compound & system & theory & minimum Ti–O distance between central atom and ligand [angstrom] & longest Ti–O distance from the central atom to a ligand [angstrom] & interatomic distance d(Ti-S) [angstrom] & smallest O–Ti–O valence angle [degrees] & widest angle at titanium between two Ti–O bonds [degrees] & smallest O–Ti–S bond angle [degrees] \\
\hline
gaseous Ti(OMe)4(SMe2)⁻ & doublet, anion of: (dimethyl sulfide)tetramethoxotitanium & ωB97X-D3(BJ) & 1.926 & 1.954 & 2.733 & 97 & 127 & 81 \\